BaCoGa6 [P4/mmm] by PBEsol => electronic DOS in a window of about ±0.2 eV centered on the Fermi energy 0.457 states/eV per atom
rhombohedral Co4Ag3 [R-3m], -0.75% uniaxial strain along [11-20] by PBEsol => electronic DOS in a window of about ±0.2 eV centered on the Fermi energy 0.627 states/eV per atom, spin polarization near the Fermi level -52.61 %, maximum local spin moment 1.743 Bohr magnetons, strain-induced change in total energy 0.493 meV per atom, uniaxial tensile stress (negative in compression) -1.578 GPa